| crystal | space group | system | theory | remark | result |
|---|---|---|---|---|---|
| zinc-blende GaAs | F-43m | P<sub>Ga</sub> center, q = +1, spin S = 1/2 | HSE06 hybrid DFT | from a small supercell, whose images affect the defect strongly | on-site force constant of P (softest direction) 8.4 eV/Å²; on-site force constant of P (intermediate direction) 8.4 eV/Å²; on-site force constant of P (stiffest direction) 9.9 eV/Å² |
| 3C-SiC | - | P<sub>Si</sub> center, q = +1 | HSE06 hybrid DFT | - | on-site force constant of P (in any direction) 32.0 eV/Å² |
| monoclinic HfO<sub>2</sub> | - | P<sub>O</sub> center, O_3c site, defect charge +5, P relaxed to an interstitial-like position next to the vacated site | HSE06 hybrid DFT | - | on-site force constant of P (softest direction) 37.8 eV/Å²; on-site force constant of P (intermediate direction) 41.2 eV/Å²; on-site force constant of P (stiffest direction) 51.1 eV/Å² |
| wurtzite BeO | P6<sub>3</sub>mc | P<sub>O</sub> center, q = -1 | r2SCAN meta-GGA | - | on-site force constant of P (softest direction) 29.6 eV/Å²; on-site force constant of P (intermediate direction) 29.8 eV/Å²; on-site force constant of P (stiffest direction) 29.8 eV/Å² |
| wurtzite AlN | P63mc | P on N's site, neutral | DFT (PBEsol) | - | on-site force constant of P (softest direction) 20.8 eV/Å²; on-site force constant of P (intermediate direction) 21.9 eV/Å²; on-site force constant of P (stiffest direction) 21.9 eV/Å² |
| bixbyite In<sub>2</sub>O<sub>3</sub> | - | P<sub>O</sub> center, relaxed off-site P, interstitial–vacancy-like configuration, defect charge +5 | HSE06 hybrid DFT | rough, as an atom is too loosely held to be harmonic | on-site force constant of P (softest direction) 39.2 eV/Å²; on-site force constant of P (intermediate direction) 42.1 eV/Å²; on-site force constant of P (stiffest direction) 44.2 eV/Å² |
| zinc-blende BAs | - | P<sub>B</sub> center, q = +2 | HSE06 hybrid DFT | from a small supercell, whose images affect the defect strongly | on-site force constant of P (in any direction) 18.8 eV/Å² |
| zinc-blende BP | F-43m | - | HSE06 hybrid DFT | - | on-site force constant of P (in any direction) 24.1 eV/Å² |
| zinc-blende AlP | F-43m | - | DFT (PBEsol) | - | on-site force constant of P (in any direction) 11.8 eV/Å² |
| GaSb-I | - | P<sub>Sb</sub> center, zero net charge | r2SCAN meta-GGA | - | on-site force constant of P (in any direction) 9.5 eV/Å² |